Computed values

Compound; System; Functional; Remark; Result
a-Si2N2O; reaction Si-N + CH3OH → Si-OCH3 + H-N of one molecule with one Si-N bond, at one 1.74 Å bond picked for a low product, with the attacked Si bonded to 1 O and 3 N, and the leaving N to 3 Si at angles of 115° and 121° to the bond, in the product; r2SCAN+rVV10; "a learned potential made the glass; the attacked bond doesn't fully break"; "Bader charge on Si at the site of attack 3.16 e; QTAIM charge of the leaving N atom -2.02 e; partial charge (Bader) on the molecule's O -1.43 e; q_Bader(transferred H) 0.48 e"
amorphous Hf2Si2O5N2; reaction Si-O + H2 → Si-H + H-O of one molecule with one Si-O bond, at one 1.63 Å bond picked for a low product, with the attacked Si bonded to 1 O and 3 N, and the leaving O to 1 Si and 2 Hf at angles of 123° and 126° to the bond, before the molecule comes; r2SCAN+rVV10; a learned potential made the glass; "Bader charge on Si at the site of attack 3.12 e; QTAIM charge of the leaving O atom -1.53 e"